DFT results

a free-standing (011) film of 8 cation layers cut from polar orthorhombic (Pca21) HfO2, polar axis c, at +1.5% biaxial strain, bare / LDA on r²SCAN+rVV10 geometries (remark: not checked against measurements; includes the effect of the field from its faces' net charge; it may have no barrier to the lower form; only metastable) / surface excess energy per unit area, averaged over both sides and referenced to the equally strained crystal: 1.913 J/m2 / relative energy (unstrained monoclinic P21/c bulk taken as zero): 655.8 meV per cation
unsupported 5-cation-layer (101) slab cleaved from ferroelectric o-ZrO2 (Pca21), polar axis ∥ c, adsorbate-free, P+ and P− faces refer to the as-cut slab / PBEsol on r²SCAN+rVV10 geometries (remark: not checked against measurements; the film left that phase as it relaxed, and what it became depends on the search) / surface excess energy per unit area relative to the parent crystal, averaged over both sides: 1.614 J/m2 / relative energy ΔE referenced to monoclinic P21/c bulk: 799.5 meV per cation / vacuum level of the positively polarized surface relative to the negatively polarized surface: 0.00 eV
unsupported 8-cation-layer (011) slab cleaved from ferroelectric o-Hf0.5Zr0.5O2 (Pca21), polar axis c, Hf and Zr in alternate planes, at +3% biaxial strain, bare, faces named by its polarization as cut / PBEsol on r²SCAN+rVV10 geometries (remark: not checked against measurements; the film left that phase as it relaxed, and what it became depends on the search) / surface excess energy per unit area, averaged over both sides and referenced to the equally strained crystal: 1.282 J/m2 / relative energy (unstrained monoclinic P21/c bulk taken as zero): 519.8 meV per cation / vacuum level of the positively polarized surface relative to the negatively polarized surface: 0.00 eV